{"formula": "orthorhombic BaAu3Sb", "sg": "Cmcm", "xc": "r²SCAN+rVV10", "Ba 5d PDOS at E_F (states/eV/Ba atom)": 0.33, "Au 5d PDOS at E_F (states/eV/Au atom)": 0.091, "Sb 5s PDOS at E_F (states/eV/Sb atom)": 0.025, "Sb 5p PDOS at E_F (states/eV/Sb atom)": 0.55}
{"formula": "trigonal Ba6RhPdIn", "sg": "P312", "xc": "r2SCAN meta-GGA", "Ba 5d PDOS at E_F (states/eV/Ba atom)": 0.43, "Rh 4d PDOS at E_F (states/eV/Rh atom)": 0.054, "Pd 4d PDOS at E_F (states/eV/Pd atom)": 0.022, "In 5s PDOS at E_F (states/eV/In atom)": 0.039, "In 5p PDOS at E_F (states/eV/In atom)": 0.60}
{"formula": "trigonal Hf3NbAl2", "sg": "P-3m1", "xc": "r2SCAN meta-GGA", "Hf 5d PDOS at E_F (states/eV/Hf atom)": 0.94, "Nb 4d PDOS at E_F (states/eV/Nb atom)": 1.25, "Al 3p PDOS at E_F (states/eV/Al atom)": 0.25}
{"formula": "tetragonal YbAu2", "sg": "I4/mmm", "xc": "r2SCAN meta-GGA", "Yb 5d PDOS at E_F (states/eV/Yb atom)": 0.52, "Yb 4f PDOS at E_F (states/eV/Yb atom)": 3.48, "Au 5d PDOS at E_F (states/eV/Au atom)": 0.040}